PBEsol predicts that the neutral Si vacancy ($\mathrm{V_{Si}}$) (site 1 of 2) in monoclinic GeSi$_{3}$O$_{8}$ (C2) (24-atom cell) has a mean outward shift of the defect site's first shell of neighbours of -0.224 Å and a largest shift of a host atom of 0.527 Å.
PBEsol predicts that the neutral P vacancy ($\mathrm{V_{P}}$) (next to 1 Al and 3 Ga) in rhombohedral GaAlP$_{2}$ (R3m) (28-atom cell) has a mean outward shift of the defect site's first shell of neighbours of -0.212 Å and a largest shift of a host atom of 0.345 Å.
PBEsol predicts that the neutral Zn vacancy ($\mathrm{V_{Zn}}$) in trigonal MgZnO$_{2}$ (P3m1) (36-atom cell) has a mean outward shift of the defect site's first shell of neighbours of 0.238 Å and a largest shift of a host atom of 0.321 Å.
PBE predicts that the neutral Te vacancy ($\mathrm{V_{Te}}$) in trigonal ZnMgSeTe (P3m1) (36-atom cell) has a mean outward shift of the defect site's first shell of neighbours of -0.253 Å and a largest shift of a host atom of 0.686 Å.
PBE predicts that the neutral Ni vacancy ($\mathrm{V_{Ni}}$) in monoclinic NiCu$_{2}$Al$_{3}$ (P2/m) (24-atom cell) has a mean outward shift of the defect site's first shell of neighbours of -0.038 Å and a largest shift of a host atom of 0.061 Å.
r²SCAN+rVV10 predicts that a neutral W antisite on the Nb site ($\mathrm{W_{Nb}}$) (next to 6 Se) in orthorhombic NbWSSe$_{3}$ (Pmm2) (24-atom cell) has a mean outward shift of the defect site's first shell of neighbours of -0.039 Å and a largest shift of a host atom of 0.066 Å.
PBE gives a neutral Al vacancy (site 2 of 3) in ScAl3O6 (R3) (40-atom cell) a mean outward shift of the defect site's first shell of neighbours of 0.188 Å and a largest shift of a host atom of 0.234 Å.
PBE predicts that the neutral Mg vacancy ($\mathrm{V_{Mg}}$) (next to 3 Ge and 9 Mg) in rhombohedral Mg$_{5}$Ge (R32) (24-atom cell) has a mean outward shift of the defect site's first shell of neighbours of -0.028 Å and a largest shift of a host atom of 0.162 Å.
r2SCAN predicts that the neutral O vacancy ($\mathrm{V_{O}}$) (site 5 of 5) in coesite (SiO$_{2}$) (C2/c) (24-atom cell) has a mean outward shift of the defect site's first shell of neighbours of -0.282 Å and a largest shift of a host atom of 0.414 Å.
r2SCAN gives a neutral Ti vacancy (site 2 of 3) in Ti5NbRu6 (I4/mmm) (24-atom cell) a mean outward shift of the defect site's first shell of neighbours of 0.014 Å and a largest shift of a host atom of 0.118 Å.
PBE predicts that the neutral Pt vacancy ($\mathrm{V_{Pt}}$) in rhombohedral MgPtO$_{2}$ (R-3m) (28-atom cell) has a mean outward shift of the defect site's first shell of neighbours of 0.048 Å and a largest shift of a host atom of 0.135 Å.
PBE gives a neutral La antisite on the Ba site ($\mathrm{La_{Ba}}$) in tetragonal Ba$_{2}$LaCu$_{2}$TaO$_{8}$ (P4/mmm) (28-atom cell) a mean outward shift of the defect site's first shell of neighbours of -0.073 Å and a largest shift of a host atom of 0.146 Å.
PBEsol predicts that the neutral Nb vacancy ($\mathrm{V_{Nb}}$) (3-fold site) in zeta-Nb$_{4}$C$_{3}$ (28-atom cell) has a mean outward shift of the defect site's first shell of neighbours of 0.006 Å and a largest shift of a host atom of 0.114 Å.
PBE predicts that the neutral Al vacancy ($\mathrm{V_{Al}}$) in orthorhombic In$_{2}$AlN$_{3}$ (Cmc2$_{1}$) (24-atom cell) has a mean outward shift of the defect site's first shell of neighbours of 0.306 Å and a largest shift of a host atom of 0.332 Å.
PBE predicts that the neutral Se vacancy ($\mathrm{V_{Se}}$) in pyrite-type PdSe$_{2}$ (24-atom cell) has a mean outward shift of the defect site's first shell of neighbours of 0.016 Å and a largest shift of a host atom of 0.153 Å.
r2SCAN gives a neutral Al vacancy in AlGaN2 (P-4m2) (32-atom cell) (remark: doubtful: the cell, or its vacuum, may be too small for this result) a mean outward shift of the defect site's first shell of neighbours of 0.512 Å and a largest shift of a host atom of 0.800 Å.
PBE+D3(BJ) predicts that the neutral Se vacancy ($\mathrm{V_{Se}}$) (next to 3 Mo) in hexagonal WMoSe$_{4}$ (P-6m2) (under -1.6% of biaxial strain in the (0001) plane, 24-atom cell) has a mean outward shift of the defect site's first shell of neighbours of -0.050 Å and a largest shift of a host atom of 0.063 Å.
PBEsol predicts that a neutral Cd antisite on the Zn site ($\mathrm{Cd_{Zn}}$) in rhombohedral CdZnAsCl (R3m) (28-atom cell) has a mean outward shift of the defect site's first shell of neighbours of 0.146 Å and a largest shift of a host atom of 0.148 Å.
r2SCAN predicts that the neutral Si vacancy ($\mathrm{V_{Si}}$) (5-fold site) in tetragonal BaSc$_{4}$Si$_{3}$ (P4/mmm) (32-atom cell) has a mean outward shift of the defect site's first shell of neighbours of 0.101 Å and a largest shift of a host atom of 0.189 Å.
PBE predicts that a neutral O vacancy (next to 2 In, 1 Sc and 1 Zn) in ScZnInO4 (Imma) (28-atom cell) has a mean outward shift of the defect site's first shell of neighbours of 0.021 Å and a largest shift of a host atom of 0.262 Å.
PBEsol gives the neutral N vacancy ($\mathrm{V_{N}}$) (site 4 of 8) in monoclinic SnGeSiN$_{4}$ (Pm) (28-atom cell) a mean outward shift of the defect site's first shell of neighbours of -0.013 Å and a largest shift of a host atom of 0.097 Å.
PBE predicts that a neutral N vacancy (site 3 of 4) in GeSi2N4 (P21/m) (28-atom cell) has a mean outward shift of the defect site's first shell of neighbours of -0.067 Å and a largest shift of a host atom of 0.225 Å.
PBE gives the neutral P vacancy ($\mathrm{V_{P}}$) in tetragonal Mg$_{4}$P$_{2}$Se (P4/mmm) (28-atom cell) a mean outward shift of the defect site's first shell of neighbours of 0.222 Å and a largest shift of a host atom of 0.233 Å.
PBEsol gives a neutral Si antisite on the Ge site ($\mathrm{Si_{Ge}}$) (site 1 of 6) in monoclinic SiGe (Cm) (36-atom cell) a mean outward shift of the defect site's first shell of neighbours of -0.039 Å and a largest shift of a host atom of 0.057 Å.